formula, space group, system, functional, result
Pd₂Ca₃As₄, C2/m, "(110)-oriented surface, 8.1 Å thin film", r²SCAN, work function 3.7 eV
Sc₄C₃, I-43d, "As_C center, on 1 of 12 sublattice sites", r2SCAN+D3(BJ)-ATM, calculated widest gap near the Fermi level 0.430 eV; calculated gap between filled and empty levels 0.000 eV
Hf₄SiP, P4/mcc, -, PBEsol, density of states within about 0.4 eV of the Fermi level 0.399 states/eV per atom; shear modulus (Hill average) 107.5 GPa; Young's modulus (Hill average) 261.8 GPa; elastic constant C11 286.8 GPa; elastic constant C12 91.91 GPa; elastic constant C13 91.40 GPa
TiCuSb, I4/mmm, "(001) surface, 13.4 Å film", PBEsol, surface energy 0.9 J/m2